DFT results

Compound	Symmetry	System	Theory	Remark	Result	experiment
NiTi	P21/m	-	r2SCAN	-	ΔE<sub>f</sub> -0.41 eV per atom	NiTi (phase not stated): formation enthalpy = -15.9 kcal/mol, or -0.345 eV/atom (298 K)
PbAgSm(10-10) slab	P6<sub>3</sub>mc, No. 186	d<sub>slab</sub> = 4.2 Å	PBEsol	-	mean distance to the closest neighbouring atom 2.963 angstrom; extent of the slab's atomic coordinates along the surface normal 3.012 angstrom; minimum interatomic distance 2.795 angstrom	-
CoPd3	I4/mmm	(100) surface, 5.7 Å film	PBEsol+DMFT	-	highest long-lived on-site d-electron moment in the paramagnetic (PM) phase 1.937 μB; max. instantaneous d moment 2.020 μB	-
CrVTaC<sub>2</sub>(11-20) slab	R3m, No. 160	d<sub>slab</sub> = 8.9 Å	optPBE-vdW	-	net magnetization 0.10 μ_B/atom	-
Sn<sub>2</sub>InNi<sub>8</sub>	Immm, No. 71	neutral indium antisite on the tin site (In<sub>Sn</sub>), simulation box of 33 atoms	LDA	-	mean density of states in a window of roughly ±0.4 eV centred on E<sub>F</sub> 0.978 states/eV per atom	-
AgNiO2	C2/c	(001) surface, 5.0 Å film	HSE12	-	net magnetization 0.25 μ_B/atom	-
Ga<sub>5</sub>PdLa	P4/mmm, No. 123	neutral vacancy on the gallium sublattice (V<sub>Ga</sub>) (3-fold site), simulation box of 28 atoms	PBEsol	-	mean density of states in a window of roughly ±0.4 eV centred on E<sub>F</sub> 0.391 states/eV per atom	-
Li₂GeZrSe₄	P2/m, no. 10	Sb replacing Se (Sb_Se) (next to 1 Ge, 3 Li and 2 Zr), sublattice concentration 1/16	vdW-DF3-opt2	doubtful: it includes the strain energy of another functional's geometry	substitutional energy 2.34 eV	-
K<sub>2</sub>FrAs	Fm-3m, No. 225	-	HSE06	-	calculated widest DOS gap near the Fermi level E<sub>F</sub> 1.103 eV; calculated energy separation between the highest filled and lowest empty states 1.103 eV	-
NaRbCsAs	P6<sub>3</sub>mc, No. 186	-	r2SCAN	-	energy relative to the composition-weighted average of Rb<sub>2</sub>NaAs and Cs<sub>2</sub>NaAs in their P63/mmc forms 6.789 meV/atom	-
AlZn<sub>2</sub>Sc<sub>2</sub>(100) slab	P4/mbm, No. 127	d<sub>slab</sub> = 6.7 Å	SG4	doubtful	mean density of states in a window of roughly ±0.2 eV centred on E<sub>F</sub> 0.984 states/eV per atom	-
Sn<sub>2</sub>Pd<sub>9</sub>Pt	P4/mmm, No. 123	silicon replacing tin (Si<sub>Sn</sub>), 1-in-8 replacement	HSE06	doubtful: it includes the strain energy of another functional's geometry	substitutional energy 0.45 eV	-